Pb₂HgBr₄ (C2/m, No. 12) / PBEsol / volume: 37 Å³/atom
Ag₃BrI₂ (Imm2, No. 44) / r2SCAN+D4 / volume: 33 Å³/atom
Hf₂O (Pnnm, No. 58) / r2SCAN / volume: 15 Å³/atom
Zr₂N₂O (C2/m, No. 12) / r2SCAN+D3(BJ)-ATM / volume: 14 Å³/atom